Calculations on neutral v_{Sn} (next to 3 Ge and 1 Sn) in Sn3Ge7Si2 (space group C2) (36 atoms/cell) with HISS yield a N(E) within ~0.4 eV of E_F of 0.135 states/eV per atom.